Computed values

crystal & system & theory & remark & result \\
\hline
Ge migration along the Ti-terminated Rh(111)/TiN(111) coincidence interface & 16:13 coincidence cell, rotation angle 13.9°, TiN strained by -0.4% and -0.4% & r2SCAN & this method missed its lab check; an idealized interface; metastable, as the host can rebuild around the defect & Q ∥ [1̄01] (incl. any defect formation) 2.80 eV; Q ∥ [12̄1] (incl. any defect formation) 2.80 eV; activation energy difference relative to bulk diffusion, along the easiest direction -0.28 eV; Q_gb,min − Q_bulk + E_seg -0.36 eV \\
Rh self-diffusion along the coincidence interface of Rh(111) with N-terminated wurtzite AlN(000-1) & matched at 4:3 surface cells, rotated by 30°, AlN strained by -0.1% and -0.1% & PBEsol & the same calculation in r2SCAN missed its lab check; an idealized interface & Q ∥ [1̄01] (incl. any defect formation) 2.36 eV; Q ∥ [12̄1] (incl. any defect formation) 2.36 eV \\
Mn diffusion in bulk fcc Rh & - & RPBE & the same calculation in r2SCAN missed its lab check & activation energy of diffusion, E_a, with any defect formation energy included 3.33 eV \\
Al diffusion along the coincidence interface of Ir(111) with Ti-terminated TiN(111) & matched at 16:13 surface cells, rotated by 13.9°, TiN strained by 0.8% and 0.8% & RPBE & the same calculation in r2SCAN missed its lab check; an idealized interface; metastable, as the host can rebuild around the defect & Q ∥ [1̄01] (incl. any defect formation) 3.56 eV; Q ∥ [12̄1] (incl. any defect formation) 3.56 eV; activation energy difference relative to bulk diffusion, along the easiest direction -0.29 eV; Q_gb,min − Q_bulk + E_seg -0.34 eV \\
O diffusion along the metastable form of the coincidence interface of Mo(110) with two sheets of graphene & supercell with 16:22 surface unit cells, rotation angle 6.2°, in-plane strains in graphene of -0.1% and -2.6% & r2SCAN+rVV10 & the same calculation in r2SCAN missed its lab check; an idealized interface; some host atoms leave their sites in the lowest form; the clean interface may be only metastable & Q ∥ [1̄11] (incl. any defect formation) 1.83 eV; Q ∥ [11̄2] (incl. any defect formation) 1.83 eV \\
Co diffusion along the Σ13 (320)[001] symmetric tilt grain boundary in fcc Cu & - & RPBE & the same calculation in r2SCAN missed its lab check; may depend on the cell's width & Q ∥ [23̄0] (incl. any defect formation) 0.80 eV; activation energy difference relative to bulk diffusion, along the easiest direction -1.20 eV; Q_gb,min − Q_bulk + E_seg -1.15 eV \\
Th diffusion in the Σ9 symmetric tilt grain boundary of fcc Ir with (114) boundary plane and [11̄0] tilt axis & - & r2SCAN & this method missed its lab check & Q ∥ [11̄0] (incl. any defect formation) 1.99 eV; Q ∥ [221̄] (incl. any defect formation) 4.82 eV; activation energy difference relative to bulk diffusion, along the easiest direction -1.01 eV; Q_gb,min − Q_bulk + E_seg -4.54 eV \\
W diffusion along the Ir(111)/Si-terminated 3C-SiC(111) coincidence interface & 4:3 coincidence cell, rotation angle 30°, SiC strained by 1.9% and 1.9% & RPBE & the same calculation in r2SCAN missed its lab check; an idealized interface & Q ∥ [1̄01] (incl. any defect formation) 4.14 eV; Q ∥ [12̄1] (incl. any defect formation) 4.14 eV; activation energy difference relative to bulk diffusion, along the easiest direction -0.44 eV; Q_gb,min − Q_bulk + E_seg -0.50 eV \\
bulk diffusion of zinc in bcc molybdenum & - & RPBE & the same calculation in r2SCAN missed its lab check & activation energy of diffusion, E_a, with any defect formation energy included 3.92 eV \\
interfacial diffusion of B at the Rh(111)/α-quartz SiO₂(0001) coincidence interface with O termination & 13:4 coincidence cell, rotation angle 13.9°, SiO₂ strained by -1.5% and -1.5% & PBEsol & the same calculation in r2SCAN missed its lab check; an idealized interface; metastable, as the host can rebuild around the defect; a path might leave an antisite behind; some host atoms leave their sites in the lowest form & Q ∥ [1̄01] (incl. any defect formation) 2.22 eV; Q ∥ [12̄1] (incl. any defect formation) 2.22 eV; activation energy difference relative to bulk diffusion, along the easiest direction -0.09 eV; Q_gb,min − Q_bulk + E_seg -3.11 eV \\
Sn diffusion in bulk hcp Ru & - & r2SCAN & this method missed its lab check & activation energy of diffusion, E_a, with any defect formation energy included 4.78 eV \\
Zr diffusion along the coincidence interface of Cu(001) with TiN(001) & 13:9 coincidence cell, rotation angle 33.7°, TiN strained by 1.5% and 1.5% & r2SCAN & this method missed its lab check; an idealized interface & Q ∥ [110] (incl. any defect formation) 1.77 eV; Q ∥ [1̄10] (incl. any defect formation) 1.77 eV \\
C diffusion along the coincidence interface of Mo(110) with bcc Ta(110) & 9:8 interface supercell, azimuthal rotation 19.5°, misfit strain of 1.1% and 1.1% taken up by Ta & RPBE & the same calculation in r2SCAN missed its lab check; an idealized interface; metastable, as the host can rebuild around the defect; the defect probably lies lower away from the interface; an atom of the conductor has entered the other material & Q ∥ [1̄11] (incl. any defect formation) 1.30 eV; Q ∥ [11̄2] (incl. any defect formation) 1.30 eV; activation energy difference relative to bulk diffusion, along the easiest direction 0.06 eV; Q_gb,min − Q_bulk + E_seg -1.09 eV \\
F diffusion along the Σ19 (116)[1-10] symmetric tilt grain boundary in bcc W & - & r2SCAN & this method missed its lab check & Q ∥ [11̄0] (incl. any defect formation) 0.80 eV; Q ∥ [331̄] (incl. any defect formation) 3.26 eV; activation energy difference relative to bulk diffusion, along the easiest direction -0.16 eV; Q_gb,min − Q_bulk + E_seg -4.08 eV \\
Pd diffusion along the coincidence interface between Ru (0001) and the Ti-terminated (111) face of TiN & 16:13 coincidence cell, rotation angle 13.9°, TiN strained by 0.3% and 0.3% & r2SCAN & this method missed its lab check; an idealized interface & Q ∥ [21̄1̄0] (incl. any defect formation) 3.94 eV; Q ∥ [011̄0] (incl. any defect formation) 3.94 eV; activation energy difference relative to bulk diffusion, along the easiest direction -1.03 eV; Q_gb,min − Q_bulk + E_seg -1.65 eV \\
F diffusion along the coincidence interface of Rh(111) with bcc Ta(110) & 6:5 interface supercell, azimuthal rotation 19.5°, misfit strain of -0.4% and -2.4% taken up by Ta & RPBE & the same calculation in r2SCAN missed its lab check; an idealized interface; metastable, as the host can rebuild around the defect & Q ∥ [12̄1] (incl. any defect formation) 1.88 eV \\
Ga transport along the coincidence interface of Cu(111) with TaN(0001) of WC type, N-terminated & 4:3 coincidence cell, rotation angle 30°, TaN strained by -0.6% and -0.6% & r2SCAN & this method missed its lab check; an idealized interface & Q ∥ [1̄01] (incl. any defect formation) 0.97 eV; Q ∥ [12̄1] (incl. any defect formation) 0.97 eV; activation energy difference relative to bulk diffusion, along the easiest direction -0.90 eV; Q_gb,min − Q_bulk + E_seg -0.95 eV \\